LDA run on Ca6Mg2N (Fm-3m) finished: density of states within about 0.4 eV of the Fermi level = 0.826 states/eV per atom
r2SCAN run on monoclinic Nb2Ta2ZrHf (Cm) finished: density of states within about 0.4 eV of the Fermi level = 1.228 states/eV per atom, energy of mixing from HfTaNb and ZrTaNb in the P3m1 structure = 0.222 meV/atom
HSE06 run on tetragonal Zn4PtMg5 (P4/mmm), Mg-site Li (next to 6 Mg and 8 Zn), 1 in every 20 substituted (remark: doubtful) finished: density of states within about 0.4 eV of the Fermi level = 0.236 states/eV per atom
LDA run on orthorhombic Sn4Sb3Te (Cmmm), neutral Sb self-interstitial, simulation box of 32 atoms finished: density of states within about 0.4 eV of the Fermi level = 0.424 states/eV per atom